With HISS, we obtain for Pt on Al's site in alpha-Al2O3 [R-3c] (net spin 1 μB at charge -4 and 0 μB at charge -5) (remark: it has rearranged away from the named sites; one charge is never the lowest (negative U); the same atoms are lower as another defect; an unsure charge correction; such values missed their lab check) a reorganisation energy λ for q = -4, starting at the q = -5 equilibrium geometry of 1.99 eV and a reorganisation energy λ for q = -5, starting at the q = -4 equilibrium geometry of 2.53 eV.

Calculations on interstitial Ga in W2C [P-31m] with RPBE on r²SCAN geometries (remark: not checked against measurements) yield a heat of solution of Ga from bulk gallium of 4.80 eV.

Calculations on a Si DB backed by three Si atoms near the Si(001)/SiO2 interface, interface model 3 (0.8 Å into the Si from interface 2, total charge 0, reaction: Si• + H2O → Si-OH + H) with r²SCAN (remark: one path at one site in one model; the bonds that change differ from those named; the released atom ends up bonded, not free; an end point may not be fully relaxed; the path dips below its end; the products have a lower arrangement; not checked against measurements) yield a barrier height for the reverse reaction of 0.82 eV.

With HISS, we obtain for interstitial H near the interface of amorphous ZrO2 on amorphous Al2O3 (4.7 Å into the amorphous Al2O3 from interface 2, bonded to 1 O at charge +1, bonded to 2 Al at charge -1) (remark: one site in one model; a metastable level in HSE06; the same calculation in HSE06 missed its lab check) a (0/-1) charge transition level above the VBM of amorphous ZrO2 of 2.76 eV.